According to DFT-LDA, Ta₃WCN₂ (No. 44) (remark: doubtful: it includes the strain energy of another functional's geometry) has a heat of formation of -0.93 eV per atom.